First-principles data

| Formula | Symmetry | System | Theory | Formation energy [eV/atom] | expt. |
|---|---|---|---|---|---|
| CsBaAs | P6_3/mmc | - | r2SCAN+rVV10 | -0.98 | - |
| SnI2Cl6 | P-1 | - | optB86b-vdW | -0.69 | - |
| Hg3RhSe2F5 | Cm | - | r2SCAN+D4 | -1.24 | - |
| CaTe | P63/mmc | no spin | r2SCAN+rVV10 | -1.75 | CaTe (B1, Fm-3m): formation enthalpy -263.6 kJ/mol, or -1.366 eV/atom (298.15 K) |
| Ra5Ba | Cmmm | - | r2SCAN meta-GGA | 0.00 | - |
| vanadium dioxide fluoride | Pc | spin-restricted | r2SCAN meta-GGA | -2.64 | - |
| AgGaSiSe4 | P1 | - | r2SCAN meta-GGA | -0.52 | - |
| ordered K0.5Na0.5AlSe2 | P4/mcc | - | r2SCAN+rVV10 | -1.26 | - |
| InSb2S4Cl | P21/m | - | r2SCAN+rVV10 | -0.58 | - |
| Tl2Al2Sb2O7 | P-3m1 | - | HSE06 hybrid DFT | -1.86 | - |
| KOCN | R-3m | - | r2SCAN meta-GGA | -1.06 | - |
| Mg3In | I4/mmm | - | r2SCAN meta-GGA | -0.11 | - |